DFT results

Calculations on tetragonal Cu3Al3SiSe8 (P-4) with r2SCAN yield a volume per atom of 22.3 Å³/atom.